## MnPt3Ga2 (space group P-3m1)
HSE12 results
remark: not the ground state; without LO-TO splitting
top optical phonon: 216 cm-1

## Ag2Ni3In (space group R-3m)
PET-OMat-S (machine-learned potential) results
remark: without LO-TO splitting
top optical phonon: 316 cm-1

## SrAuZnGa (space group R3m)
BEEF-vdW results
remark: without LO-TO splitting
top optical phonon: 158 cm-1

## BeCuAgGeSe4 (space group I-4)
MACE-MPA-0 (machine-learned potential) results
remark: without LO-TO splitting
top optical phonon: 450 cm-1

## ZrNbP (space group I4/mmm)
HSE06 hybrid DFT results
remark: without LO-TO splitting
top optical phonon: 340 cm-1

## Ba2Sb2O5 (space group P21/c)
r2SCAN meta-GGA results
remark: without LO-TO splitting
top optical phonon: 657 cm-1

## Pt5Mg (space group P4/mmm), keeping the Pt5Ag lattice
r2SCAN meta-GGA results
remark: without LO-TO splitting
top optical phonon: 283 cm-1

## Ta2W3 (space group R-3m)
r2SCAN meta-GGA results
remark: without LO-TO splitting
top optical phonon: 203 cm-1

## Sr2CaNi3Si6 (space group C2/m)
HSE06 hybrid DFT results
remark: without LO-TO splitting
top optical phonon: 361 cm-1

## alpha-SrSiO3, (100) in-plane biaxial strain of +1.6%, no out-of-plane cell relaxation
PET-OMAD-S (machine-learned potential) results
remark: without LO-TO splitting
top optical phonon: 1090 cm-1

## NbV2RuN4 (space group P3m1)
DFT (PBEsol) results
remark: without LO-TO splitting
top optical phonon: 611 cm-1

## MgLaGa2 (space group P4/mmm)
HSE06 hybrid DFT results
remark: without LO-TO splitting
top optical phonon: 221 cm-1

## FePdP (space group P4/nmm)
DFT (PBEsol) results
remark: without LO-TO splitting
top optical phonon: 438 cm-1

## CaRh3SiGe (space group P-6m2)
HSE06 hybrid DFT results
remark: without LO-TO splitting
top optical phonon: 400 cm-1

## PbCd4SeTe4 (space group R3m)
PET-OMAD-S+D3(BJ) (machine-learned potential) results
remark: without LO-TO splitting
top optical phonon: 182 cm-1

## Sn4ZnTe5 (space group I4)
DFT (PBEsol) results
remark: without LO-TO splitting
top optical phonon: 130 cm-1